DFT results

Calculations on In3B2As4Sb (Cm, No. 8) with GW (G0W0 from r2SCAN) yield a computed band gap of 0.51 eV.
Calculations on NaBaTiBiO6 (F-43m, No. 216) with HSE (remark: doubtful: two programs disagree under PBEsol) yield a computed band gap of 2.34 eV.
With HSE, we obtain for YZrSbO6 (P312, No. 149) a computed band gap of 5.09 eV.
Calculations on CSe2 (P42/mnm) (at 3 GPa) with HSE06+D3 yield a computed band gap of 2.20 eV.
With HSE, we obtain for ZnTl2CdF6 (P4/mmm, No. 123) (3 GPa) a computed band gap of 5.12 eV.
With PBEsol+DMFT, we obtain for MgCuO2 (Cmme, No. 67) a computed band gap of 2.88 eV.
Calculations on MgHfPtZn (P4_2/mmc, No. 131) (+1.2% biaxial strain parallel to (001)) with GGA-PBEsol yield a computed band gap of 0.00 eV.
With PBEsol+U, we obtain for LaFeO3 (P4/mbm, No. 127) a computed band gap of 0.28 eV.
Calculations on Ba2CdUO6 (Fm-3m, No. 225) with PBEsol+SOC yield a computed band gap of 1.43 eV.
With B3PW91, we obtain for CsRbBrI (P4/mmm) (-2% uniaxial strain along [100]) a computed band gap of 5.42 eV.
With OFR2, we obtain for In2Ga2BAs5 (Cm, No. 8) (+2% [100] uniaxial strain, lateral dimensions fixed) (remark: doubtful: the gap is so narrow that the bands may be crossed or inverted) a computed band gap of 0.04 eV.
With r2SCAN+rVV10, we obtain for C2H7N3O2 (P-1) (at 1 GPa) a computed band gap of 3.91 eV.
Calculations on Ti2WAl2 (C2/m, No. 12) (+1.2% biaxial strain parallel to (001)) with r²SCAN yield a computed band gap of 0.00 eV.
With HISS, we obtain for Ge6H14O5 (C2, No. 5) (3 GPa) a computed band gap of 4.83 eV.
Calculations on LaSc3As4Se4 (Pm, No. 6) ((010) in-plane biaxial strain of +2.25%, no out-of-plane cell relaxation) with M06 yield a computed band gap of 1.14 eV.
With DD-RSH-CAM, we obtain for Cs2SrS2O8 (R-3m, No. 166) a computed band gap of 10.10 eV.